{"formula": "half-Heusler TaFeSb", "case": "uniaxially strained by +3% along [110], zero transverse strain", "xc": "DFT-PBE", "min. optical phonon freq. at Γ (imag. as negative) [cm^-1]": 158.8, "relative permittivity ε_r (electronic contribution, averaged over directions)": 21.98, "orientationally averaged refractive index in the long-wavelength limit": 4.688}
{"formula": "C", "sg": "Fd-3m", "case": "-1.5% biaxial strain in the (001) plane", "experiment": "unstrained C (diamond, Fd-3m): electronic permittivity 5.5 (table mostly at 300 K), refractive index 2.417 (visible light); unstrained C (graphite, P63/mmc): size of the birefringence 0.5 (single crystal)", "xc": "r²SCAN+D3(BJ)-ATM", "min. optical phonon freq. at Γ (imag. as negative) [cm^-1]": 1355, "relative permittivity ε_r (electronic contribution, averaged over directions)": 5.731, "orientationally averaged refractive index in the long-wavelength limit": 2.394, "extraordinary minus ordinary refractive index": 0.044}
{"formula": "PbGeSSe", "sg": "R3m", "xc": "DFT-PBEsol", "min. optical phonon freq. at Γ (imag. as negative) [cm^-1]": 38.21}
{"formula": "cubic perovskite BaMoO₃", "sg": "Pm3̄m, cubic", "case": "under 20 GPa pressure", "xc": "DFT-r2SCAN", "min. optical phonon freq. at Γ (imag. as negative) [cm^-1]": 171.8}
{"formula": "V2SiN2S2", "sg": "P-6m2", "case": "-0.8% biaxial strain in the (0001) plane", "xc": "MACE-MPA-0 (machine-learned potential)", "min. optical phonon freq. at Γ (imag. as negative) [cm^-1]": 74.44}
{"formula": "Zr₂PdNi", "sg": "P4/mmm, tetragonal", "xc": "EAM (force field)", "remark": "doubtful: it relaxed to a cell whose proportions differ from the given one's by over 8%", "min. optical phonon freq. at Γ (imag. as negative) [cm^-1]": 116.4}
{"formula": "6H-CdI₂", "sg": "P3̄m1, trigonal", "case": "-1.5% (0001) biaxial strain", "xc": "PET-OMAD-S+D3(BJ) (machine-learned potential)", "min. optical phonon freq. at Γ (imag. as negative) [cm^-1]": 17.88}
{"formula": "Hf₂TiVO₈", "sg": "P2, monoclinic", "xc": "MACE-MPA-0 (machine-learned potential)", "min. optical phonon freq. at Γ (imag. as negative) [cm^-1]": -105.2}
{"formula": "RbYS₂", "sg": "R3̄m, rhombohedral", "case": "-2% (112̄0) biaxial strain", "xc": "PET-OMAD-S (machine-learned potential)", "min. optical phonon freq. at Γ (imag. as negative) [cm^-1]": 81.91}
{"formula": "In₂TaNbO₈", "sg": "I4̄m2, tetragonal", "xc": "MACE-MPA-0 (machine-learned potential)", "min. optical phonon freq. at Γ (imag. as negative) [cm^-1]": -59.44}
{"formula": "epsilon-FeSi", "sg": "P2₁3, cubic", "xc": "PET-MAD-S 1.6+D3(BJ) (machine-learned potential)", "min. optical phonon freq. at Γ (imag. as negative) [cm^-1]": 210.6}
{"formula": "W2V3C5", "sg": "I-4m2", "xc": "PET-MAD-S 1.6 (machine-learned potential)", "min. optical phonon freq. at Γ (imag. as negative) [cm^-1]": 74.08}
{"formula": "cubic Cs₂AgInCl₆", "xc": "DFT-PBE", "min. optical phonon freq. at Γ (imag. as negative) [cm^-1]": 32.65, "extraordinary minus ordinary refractive index": 0.000}
{"formula": "MgZnO2", "sg": "P4/mmm", "case": "+3% biaxial strain in the (001) plane, other dimensions held", "xc": "DFT-PBE", "min. optical phonon freq. at Γ (imag. as negative) [cm^-1]": 137.3, "relative permittivity ε_r (electronic contribution, averaged over directions)": 4.513}
{"formula": "wurtzite SiGe", "sg": "P63mc", "case": "+2.4% uniaxial strain along [11-20], other dimensions held", "xc": "BLYP", "min. optical phonon freq. at Γ (imag. as negative) [cm^-1]": 75.13}
{"formula": "TiReSi", "sg": "P6̄2m, hexagonal", "case": "uniaxially strained by +3% along [0001], zero transverse strain", "xc": "SevenNet-l3i5 (machine-learned potential)", "min. optical phonon freq. at Γ (imag. as negative) [cm^-1]": 75.50}
{"formula": "BaSrTi₂O₆", "sg": "P4/mmm, tetragonal", "xc": "DFT-PBEsol", "remark": "doubtful", "min. optical phonon freq. at Γ (imag. as negative) [cm^-1]": -125.1}
{"formula": "cubic LaAlO3", "sg": "Pm-3m", "case": "+0.8% biaxial strain in the (001) plane", "xc": "DFT-PBEsol", "min. optical phonon freq. at Γ (imag. as negative) [cm^-1]": 139.6}
{"formula": "WMoSe₄", "sg": "P6̄m2, hexagonal", "case": "+4.5% (0001) biaxial strain", "xc": "PET-OMat-S+D3(BJ) (machine-learned potential)", "min. optical phonon freq. at Γ (imag. as negative) [cm^-1]": 22.82}
{"formula": "LaScTa₂O₈", "sg": "P2, monoclinic", "xc": "SevenNet-l3i5+D3(BJ) (machine-learned potential)", "min. optical phonon freq. at Γ (imag. as negative) [cm^-1]": 52.85}
{"formula": "CuAg₂TeS₃I", "sg": "Cm, monoclinic", "xc": "SevenNet-0+D3(BJ) (machine-learned potential)", "min. optical phonon freq. at Γ (imag. as negative) [cm^-1]": 25.14}
{"formula": "HfZr2TiO8", "sg": "I-42m", "case": "-1% biaxial strain in the (110) plane", "xc": "DFT-r2SCAN", "min. optical phonon freq. at Γ (imag. as negative) [cm^-1]": 94.38}
{"formula": "NbO₂", "sg": "Fm3̄m, cubic", "case": "under 6 GPa pressure", "xc": "MACE-MPA-0 (machine-learned potential)", "min. optical phonon freq. at Γ (imag. as negative) [cm^-1]": 224.3}
{"formula": "KScZr₂O₆", "sg": "P4/mmm, tetragonal", "xc": "SevenNet-l3i5 (machine-learned potential)", "min. optical phonon freq. at Γ (imag. as negative) [cm^-1]": -297.0}